r2SCAN ΔSCF on r2SCAN+rVV10 geometries gives a surface Zn atom (bonded to H and 3 O; 1.1 Å below the adsorbate-free surface's top heavy atom) beside intact adsorbed SiH4 on hydroxylated wz-ZnO(0001) (5.6 μ-OH nm⁻²) (at a coverage of 0.92/nm²) (remark: its lab check passed, but had no case like this; the slab has an unscreened polarization field; the slab's own field lowers the top's lines by roughly 0.2 eV against the substrate's; at best metastable, as a reacted form is lower; a bond of the surface opens) a ΔBE(Zn 2p3/2) vs. the substrate peak of 0.19 eV and a Zn 2p3/2 CLS in the initial-state approximation, relative to the substrate peak of 0.19 eV.